Q: What does HSE06+D3 give for SnGeSSe₃ (P2₁/m) (+1.5% isotropic strain within the (100) plane)?
A: The calculated E_g^dir is 1.208 eV, the strain energy is 5.039 meV/atom and the average in-plane normal stress (+ tensile, − compressive) is 2.160 GPa.

Task: estimate the MVS result for MgLaNi₂In₂ (P3̄m1).
Answer: density of states within about 0.2 eV of the Fermi energy 0.773 states/eV per atom